DFT results

r²SCAN gives tetragonal Ni2HfSi2 (I4/mmm) a rigidity modulus of 86 GPa and an E-modulus of 224 GPa.
r²SCAN gives monoclinic Ni3BaSi2 (C2/m) a rigidity modulus of 30 GPa and an E-modulus of 79 GPa.
r²SCAN gives hexagonal Y2CuGeBi (P63/mmc) a rigidity modulus of 48 GPa and an E-modulus of 119 GPa.
r²SCAN predicts that Mg5Te3Se2 (I-4m2) has a rigidity modulus of 15 GPa and an E-modulus of 40 GPa.
r²SCAN+rVV10 predicts that hexagonal PrLiP (P63/mmc) has a rigidity modulus of 55 GPa and an E-modulus of 132 GPa.
r²SCAN gives tetragonal Cu3Pt4Sb (I4/mmm) a rigidity modulus of 59 GPa and an E-modulus of 162 GPa.
r²SCAN predicts that orthorhombic RhLuGe (Pnma) has a rigidity modulus of 65 GPa and an E-modulus of 169 GPa.
r²SCAN+rVV10 predicts that orthorhombic ErTl2Cl5 (Pnma) has a rigidity modulus of 12 GPa and an E-modulus of 31 GPa.
r²SCAN gives orthorhombic FeTcDy (Imma) a rigidity modulus of 46 GPa and an E-modulus of 124 GPa.
r²SCAN+rVV10 gives cubic GaLa3Br3 (Pm-3m) a rigidity modulus of 27 GPa and an E-modulus of 67 GPa.
r²SCAN predicts that orthorhombic PbGaO4B (Pnma) has a rigidity modulus of 41 GPa and an E-modulus of 104 GPa.
PBEsol predicts that ZrIrZn (Cmcm) has a rigidity modulus of 74 GPa and an E-modulus of 196 GPa.
r²SCAN predicts that orthorhombic Ir2NiLa2 (Cmce) has a rigidity modulus of 19 GPa and an E-modulus of 55 GPa.
r²SCAN gives TiNbB2 (Amm2) a rigidity modulus of 199 GPa and an E-modulus of 469 GPa.
r²SCAN predicts that Mg2VO3 (P-3m1) has a rigidity modulus of 126 GPa and an E-modulus of 304 GPa.
r²SCAN+rVV10 gives tetragonal Zr2Ge (I4/mcm) a rigidity modulus of 93 GPa and an E-modulus of 224 GPa.
r²SCAN gives orthorhombic Sn4NiSr (Cmcm) a rigidity modulus of 18 GPa and an E-modulus of 48 GPa.
r²SCAN predicts that rhombohedral HfSr4O6 (R-3c) has a rigidity modulus of 52 GPa and an E-modulus of 132 GPa.
r²SCAN predicts that Y2Ge (Pnma) has a rigidity modulus of 39 GPa and an E-modulus of 98 GPa.
r²SCAN+rVV10 gives orthorhombic CO (Pnma) a rigidity modulus of 2 GPa and an E-modulus of 5 GPa.
r²SCAN gives Co8Ni23Ag (P4/mmm) a rigidity modulus of 89 GPa and an E-modulus of 233 GPa.
r²SCAN+U predicts that Cs2WF7 (Pnma) has a rigidity modulus of 6 GPa and an E-modulus of 16 GPa.
r²SCAN gives tetragonal ZrBa6O8 (I4/mmm) a rigidity modulus of 45 GPa and an E-modulus of 114 GPa.
r²SCAN+rVV10 gives tetragonal InLa4Te3 (I4/mmm) a rigidity modulus of 29 GPa and an E-modulus of 73 GPa.